With r²SCAN, we obtain for the (001) face of Nb$_{3}$Bi (space group P4/nmm) (remark: on (001), O nearest to Bi, H to Nb) a barrier to splitting gaseous H2O in r2SCAN of 2.35 eV, a barrier to splitting adsorbed H2O in r2SCAN of 2.46 eV and a transition-state energy for splitting H2O in r2SCAN of 2.35 eV.
Calculations on pyrochlore Dy$_{2}$Ti$_{2}$O$_{7}$ with HSE06 (remark: 4f levels left out) yield a computed least direct gap of 4.50 eV.
With r2SCAN+rVV10, we obtain for the (211) face of BaB$_{6}$ (space group Pm$\bar{3}$m) a work function of 3.48 eV. Experimentally, BaB6 (Pm-3m) has a work function of 3.45 eV (thermionic emission).
With r2SCAN+rVV10, we obtain for InGaTe2 (space group Pnma) a density of 5.55 g/cm³ and a cohesive energy of 3.08 eV/atom.
With r2SCAN+rVV10, we obtain for the (101) face of ordered In$_{0.5}$Al$_{0.5}$P (space group I$\bar{4}$2d) a surface energy of 1.21 J/m2.
With r²SCAN, we obtain for NiZrN$_{2}$ (space group R$\bar{3}$m) a largest atomic moment of 1.48 μB, a magnetisation of 0.00 T and a lead of parallel spins over the best other order of -32 meV per magnetic atom.
With r2SCANh, we obtain for Be$_{11}$RhSe$_{12}$ (space group C2) a computed least direct gap of 0.53 eV, a density of 4.38 g/cm³ and an energy above competing phases of 358 meV/atom.
With r²SCAN, we obtain for OsIr3Al5 (space group Cmmm) a formation energy of -0.88 eV/atom.